Task: estimate the ωB97M-V//r²SCAN+rVV10 result for the reaction O-H* + SiPh(OMe)3 → O-SiPh(OMe)2* + MeOH (first ligand exchange) on α-cristobalite SiO$_{2}$(101) surface with a single-silanol density of 4.9 nm⁻² (1.63 nm² cell) (remark: r2SCAN+rVV10 missed its lab check on barriers; a higher saddle may lie on the way).
Answer: activation energy from the adsorbed state 1.34 eV, apparent activation energy (TS relative to the separated reactants) 0.13 eV, E$_{a}$,rev (from adsorbed products) 1.21 eV and overall energy barrier including desorption (largest rise from any state to a later one) 1.34 eV

Q: What does r²SCAN+rVV10 give for the reaction SiH3CH3(g) → SiH3* + CH3* (dissociative adsorption) at two neighbouring atoms of a step's edge (bare Si and bare Si) on Si(001)-(2×1):H surface with SB steps of the nonrebonded type, bare only at the reaction site (4.73 nm² cell) (remark: this method missed its lab check on barriers; a spin crossing wasn't calculated)?
A: The activation energy from the adsorbed state is 1.18 eV, the apparent activation energy (TS relative to the separated reactants) is 0.91 eV, the reverse activation energy is 3.14 eV and the overall activation energy, largest rise from any state to a later one is 1.18 eV.

Task: estimate the r²SCAN+rVV10 result for the reaction CoCp(CO)2 → Co(C5H5)(CO)* + CO* (dissociative adsorption) on bare Ru(0001) surface (1.01 nm² cell) (remark: this method missed its lab check on barriers; no saddle was found).
Answer: activation energy from the start of the reaction path 0.00 eV

Q: What does rev-vdW-DF2//r²SCAN+rVV10 give for the reaction C3H9OSi* + H2 → C3H10OSi + H* at a full inhibitor layer of (dimethylamino)trimethylsilane (bound by SiMe3(NMe2) + H* → SiC3H9* + C2H7N; 2.5 per nm²) on OH-terminated amorphous HfO$_{2}$ (6.7 OH nm⁻²) (1.19 nm² cell) (remark: r2SCAN+rVV10 missed its lab check on layers' densities and losses; one patch of a glass that a learned potential made)?
A: The activation barrier from the adsorbed state is 1.66 eV, the apparent barrier (transition state vs. separated reactants) is 1.53 eV, the final-state energy with products adsorbed, relative to reactants at infinite separation is 1.52 eV, the reaction energy between isolated reactants and isolated products is 1.93 eV and the product desorption energy is 0.42 eV.

Task: estimate the r²SCAN+rVV10 result for the reaction SiH2* → SiH* + H* (decomposition of an adsorbed fragment; the group's H moves to a surface Si atom that is two bonds from its site) bridging the two atoms of one dimer (Ge and Ge) on Si(001)-(2×1) with no spectator adsorbates around the reaction site (2.36 nm² cell) (remark: this method missed its lab check on barriers; the path was followed in a higher electronic state).
Answer: E$_{act}$ 1.04 eV and reverse activation energy 1.05 eV

Task: estimate the optB88-vdW//r²SCAN+rVV10 result for the reaction [C6H6N]* + RuCp2 → C5H5* + [C6H6N]Ru(C5H5) (RuCp2 = bis(cyclopentadienyl)ruthenium) at a full inhibitor layer of aniline (bound by aniline → C6H6N* + ½ H2; 4.5 per nm²) on bare TiN(100) (1.78 nm² cell) (remark: not checked against measurements; from a constrained structure, not a true saddle; its electronic state is in doubt).
Answer: activation barrier from the adsorbed state 4.99 eV

Q: What does r²SCAN+rVV10 give for the reaction O-H* + Hf(MeCp)2Me(OMe) → O-Hf(MeCp)2Me* + MeOH (Hf(MeCp)2Me(OMe) = methoxo(methyl)bis(methylcyclopentadienyl)hafnium) on hydroxylated monoclinic ZrO2(-111), with 4.5 bridging OH per nm² (1.33 nm² cell) (remark: this method missed its lab check on barriers; a lower path may exist; includes a rearrangement of the surface)?
A: The activation barrier from the adsorbed state is 0.64 eV.

Task: estimate the optB88-vdW//r²SCAN+rVV10 result for the reaction O-H* + MoOCl4 → O-MoOCl3* + HCl on amorphous WO$_{3}$ with 4.1 OH/nm² (model of the native oxide on W) (1.46 nm² cell) (remark: r2SCAN+rVV10 missed its lab check on barriers; a lower path may exist; one patch of a glass that a learned potential made; the saddle may be that of another motion).
Answer: activation barrier from the adsorbed state 0.79 eV and apparent barrier (transition state vs. separated reactants) -0.23 eV

Q: What does HSE06-D3(BJ)//r²SCAN+rVV10 give for the reaction O-H* + Ta(NtBu)(NEt2)3 → O-Ta(NtBu)(NEt2)2* + HNEt2 (first ligand exchange) on hexagonal La$_{2}$O$_{3}$(0001) hydroxylated to 10.0 OH/nm² (1.20 nm² cell) (remark: r2SCAN+rVV10 missed its lab check on barriers; crowded by its periodic images)?
A: The activation energy from the adsorbed state is 0.36 eV, the apparent activation energy (TS relative to the separated reactants) is -1.54 eV and the E$_{a}$,rev (from adsorbed products) is 0.16 eV.

Task: estimate the HSE06-D3(BJ)//r²SCAN+rVV10 result for the ligand transfer F* + HCl → Cl* + HF, which hands Cl to a top In atom (originally bonded to 3 O and 3 F) on F-covered bixbyite In$_{2}$O$_{3}$(111) with 3.4 F atoms per nm² (1.78 nm² cell) (remark: r2SCAN+rVV10 missed its lab check on barriers; a barrierless path may exist).
Answer: activation energy from the adsorbed state 0.34 eV, energy of the transition state relative to the isolated reactants 0.11 eV, reverse activation barrier relative to the adsorbed products 1.68 eV and overall barrier including desorption (largest rise from any state to a later one) 1.00 eV

Task: estimate the RPBE//r²SCAN+rVV10 result for the reaction Mo(NtBu)2(NMe2)2 → Mo(NtBu)2(NMe2)* + NMe2* (Mo(NtBu)2(NMe2)2 = bis(tert-butylimido)bis(dimethylamido)molybdenum) on bare Mo(110) (1.54 nm² cell) (remark: r2SCAN+rVV10 missed its lab check on barriers).
Answer: activation barrier from the adsorbed state 0.46 eV and apparent barrier (transition state vs. separated reactants) 0.05 eV

Task: estimate the PBE0-D3(BJ) on r²SCAN+rVV10 geometries result for the reaction Si-H + H2O → Si-OH + H2 of one molecule with one Si-H bond in amorphous hydrogenated silicon with 10 at.% hydrogen content (simulated as H$_{12}$Si$_{108}$) (at one 1.5 Å bond picked for a low product, with the attacked Si bonded to 1 H and 3 Si, and the leaving H to 1 Si) (remark: barely checked against measurements; a learned potential made the glass; probably about 0.2 eV too low, to judge by coupled cluster on molecules).
Answer: transition-state energy above the molecule's lowest state beside the bond 1.46 eV

Task: estimate the rev-vdW-DF2//r²SCAN+rVV10 result for the reaction SiH2Cl2(g) → SiH2Cl* + Cl* (dissociative adsorption) at the two atoms of one dimer (bare Ge and bare Ge) on otherwise H-terminated Si$_{0.75}$Ge$_{0.25}$(001)-(2×1), coherently strained to Si (−1.0% strain) (2.36 nm² cell) (remark: r2SCAN+rVV10 missed its lab check on barriers; one random arrangement of the alloy).
Answer: activation energy from the adsorbed state 0.43 eV, apparent activation energy (TS relative to the separated reactants) 0.04 eV, reverse activation energy 1.42 eV and overall activation energy, largest rise from any state to a later one 0.43 eV

Task: estimate the RPBE//r²SCAN+rVV10 result for the reaction butanal → C4H7O* + H* (by C-H scission) on bare W(110) surface (1.13 nm² cell) (remark: r2SCAN+rVV10 missed its lab check on barriers).
Answer: activation barrier from the adsorbed state 0.49 eV and apparent barrier (transition state vs. separated reactants) -0.57 eV

Q: What does RPBE//r²SCAN+rVV10 give for the reaction P (second layer) + Si (top layer) → P (top layer) + Si (second layer) (direct exchange between the top two layers; the two bonded atoms swap places directly, with no adatom or vacancy to help) on clean Si(001)-2×1 (2.36 nm² cell) (remark: not checked against measurements; a bare dimer is flat rather than buckled in some state; its electronic state is in doubt)?
A: The E$_{act}$ is 1.29 eV.

Q: What does RPBE//r²SCAN+rVV10 give for the ligand transfer F* + AlCl(CH3)2 → Cl* + AlF(CH3)2, which hands Cl to a top Al atom (originally bonded to 3 O and 3 F) on fluorinated α-Al2O3(0001), with 15.3 F per nm² (1.37 nm² cell) (remark: r2SCAN+rVV10 missed its lab check on barriers; a surface atom is also pulled from its site)?
A: The activation energy from the adsorbed state is 1.42 eV, the energy of the transition state relative to the isolated reactants is 1.65 eV and the reverse activation barrier relative to the adsorbed products is 0.61 eV.

Task: estimate the HSE06-D3(BJ)//r²SCAN+rVV10 result for the reaction Ru(CO)3(dmbd·H)* + H2 → RuH(CO)3* + dmbd·H2 on amorphous Ta2O5 with 4.7 OH per nm², carrying the product of O-H* + Ru(dmbd)(CO)3 → O-Ru(CO)3(dmbd·H)* (1.27 nm² cell) (remark: not checked against measurements; a higher saddle may lie on the way; one patch of a glass that a learned potential made; the precursor's own reaction is doubtful; the slab has a lower form).
Answer: activation barrier from the adsorbed state 0.61 eV and apparent barrier (transition state vs. separated reactants) 0.47 eV

Task: estimate the HSE06-D3(BJ)//r²SCAN+rVV10 with a CCSD(T) cluster correction result for the reaction H2(g) + Br* → H* + HBr(g) (exchange with a surface group; the two bonds swap partners) at a surface Ge atom on Br-covered Ge(111) (1.25 nm² cell) (remark: not checked against measurements; a higher saddle may lie on the way).
Answer: activation energy from the adsorbed state 1.85 eV, apparent activation energy (TS relative to the separated reactants) 2.42 eV, E$_{a}$,rev (from adsorbed products) 2.02 eV and overall energy barrier including desorption (largest rise from any state to a later one) 2.42 eV

Task: estimate the HSE06-D3(BJ)//r²SCAN+rVV10 result for the reaction Ru(tmm)(CO)2* + H2 → Ru(tmm)(CO)2(H2) (which leaves the surface) on amorphous Si3N4 with 4.3 NH2 and 4.3 NH per nm², carrying the product of Ru(tmm)(CO)3 → Ru(tmm)(CO)2* + CO (1.16 nm² cell) (remark: not checked against measurements; a higher saddle may lie on the way; its edge-sharing tetrahedra may be unusually reactive; one patch of a glass that a learned potential made; the slab has a lower form).
Answer: activation barrier from the adsorbed state 1.06 eV and apparent barrier (transition state vs. separated reactants) 0.95 eV

Task: estimate the rev-vdW-DF2//r²SCAN+rVV10 result for the reaction O-H* + RuO4 → O-RuO3(OH)* on disordered RuO$_{2}$ layer on Ru(0001), with 3.8 OH per nm² (a model of ruthenium's native oxide) (1.57 nm² cell) (remark: r2SCAN+rVV10 missed its lab check on barriers; a structure isn't fully relaxed; includes a rearrangement of the surface; its electronic state is in doubt; one patch of a glass that a learned potential made).
Answer: activation barrier from the adsorbed state 0.68 eV